Calculated properties

Task: estimate the DFT-PBEsol result for the (100) face of tetragonal YMnSiN (space group P4/nmm) (3.6 Å thick).
Answer: avg. NN distance r$_{NN}$ 2.007 angstrom, film thickness t from the outermost nuclear positions 2.365 angstrom and minimum interatomic distance 1.771 angstrom

Task: estimate the DFT (r2SCAN) result for the (0001) face of hexagonal PdCu$_{3}$Ga$_{3}$ (space group P6$_{3}$/m) (4.2 Å thick).
Answer: avg. NN distance r$_{NN}$ 2.558 angstrom, film thickness t from the outermost nuclear positions 2.418 angstrom and minimum interatomic distance 2.549 angstrom

Q: What does DFT-PBEsol give for a (001) film of TaV5W6 (about 13 Å thick ({110} on the underlying cubic axes), with Nb for the outermost V)?
A: The avg. NN distance r$_{NN}$ is 2.647 angstrom, the thickness between the outermost atoms is 11.18 angstrom and the nearest-neighbour separation between a substitutional atom and the host film is 2.658 angstrom.

Task: estimate the DFT-PBEsol result for the (110) face of tetragonal MnRu$_{5}$Al$_{4}$ (space group P4/mmm) (8.4 Å thick).
Answer: avg. NN distance r$_{NN}$ 2.531 angstrom, film thickness t from the outermost nuclear positions 6.411 angstrom and minimum interatomic distance 2.463 angstrom

Task: estimate the hybrid DFT (HSE06) result for the (11$\bar{2}$0) face of hexagonal KLiS (space group P6$_{3}$/mmc) (4.2 Å thick).
Answer: avg. NN distance r$_{NN}$ 2.487 angstrom, film thickness t from the outermost nuclear positions 2.331 angstrom and minimum interatomic distance 2.175 angstrom

Q: What does DFT (r2SCAN) give for the (0001) face of rhombohedral Ti$_{2}$W$_{3}$ (space group R$\bar{3}$m) (13.7 Å thick)?
A: The avg. NN distance r$_{NN}$ is 2.650 angstrom, the film thickness t from the outermost nuclear positions is 12.50 angstrom and the minimum interatomic distance is 2.570 angstrom.

Task: estimate the DFT (r2SCAN) result for the (010) surface of TiMnSb (space group Pnma) (7.6 Å film) (remark: doubtful).
Answer: avg. NN distance r$_{NN}$ 2.693 angstrom, film thickness t from the outermost nuclear positions 6.501 angstrom and minimum interatomic distance 2.627 angstrom

Task: estimate the DFT (r2SCAN) result for the (110) face of tetragonal Zr$_{2}$MoAu (space group P4/mmm) (9.6 Å thick).
Answer: avg. NN distance r$_{NN}$ 2.791 angstrom, film thickness t from the outermost nuclear positions 7.122 angstrom and minimum interatomic distance 2.719 angstrom

Q: What does DFT (r2SCAN) give for the (010) face of monoclinic Sr$_{2}$Pt$_{2}$In (space group C2/c) (11.9 Å thick)?
A: The avg. NN distance r$_{NN}$ is 2.813 angstrom, the film thickness t from the outermost nuclear positions is 10.71 angstrom and the minimum interatomic distance is 2.637 angstrom.

Q: What does hybrid DFT (HSE06) give for the (100) face of orthorhombic Cd$_{2}$HgTe$_{3}$ (space group Pmn2$_{1}$) (4.6 Å thick)?
A: The avg. NN distance r$_{NN}$ is 2.756 angstrom, the film thickness t from the outermost nuclear positions is 2.827 angstrom and the minimum interatomic distance is 2.749 angstrom.

Q: What does hybrid DFT (HSE06) give for the (100) face of orthorhombic YMoN$_{3}$ (space group Ama2) (5.6 Å thick)?
A: The avg. NN distance r$_{NN}$ is 1.917 angstrom, the film thickness t from the outermost nuclear positions is 3.981 angstrom and the minimum interatomic distance is 1.714 angstrom.

Q: What does DFT (r2SCAN) give for the (100) surface of Sc6CN2 (space group C2/m) (20.6 Å film)?
A: The avg. NN distance r$_{NN}$ is 2.217 angstrom, the film thickness t from the outermost nuclear positions is 18.47 angstrom and the minimum interatomic distance is 2.164 angstrom.

Task: estimate the hybrid DFT (HSE06) result for the (010) face of monoclinic potassium metatantalate (KTaO$_{3}$) (space group C2/c) (10.6 Å thick).
Answer: avg. NN distance r$_{NN}$ 1.992 angstrom, film thickness t from the outermost nuclear positions 10.79 angstrom and minimum interatomic distance 1.774 angstrom

Task: estimate the DFT (r2SCAN) result for the (001) face of monoclinic Y$_{2}$Al$_{3}$Si$_{2}$ (space group C2/m) (19.3 Å thick).
Answer: avg. NN distance r$_{NN}$ 2.662 angstrom, film thickness t from the outermost nuclear positions 17.78 angstrom and minimum interatomic distance 2.371 angstrom

Q: What does DFT (r2SCAN) give for the (100) face of monoclinic ScAlGe (space group C2/m) (4.1 Å thick)?
A: The avg. NN distance r$_{NN}$ is 2.628 angstrom, the film thickness t from the outermost nuclear positions is 2.435 angstrom and the minimum interatomic distance is 2.569 angstrom.

Q: What does DFT (r2SCAN) give for the (110) face of tetragonal Sc$_{2}$NiAl (space group P4/mmm) (6.8 Å thick)?
A: The avg. NN distance r$_{NN}$ is 2.723 angstrom, the film thickness t from the outermost nuclear positions is 4.685 angstrom and the minimum interatomic distance is 2.522 angstrom.